Computed values

Within r²SCAN, tetragonal CrNi₆Ir [I4/mmm] is found to have an interband ε2 averaged over 800–2500 nm of 64.
Within r²SCAN, rhombohedral YNiCu₂Ga₄ [R3̄m] is found to have an interband ε2 averaged over 800–2500 nm of 27.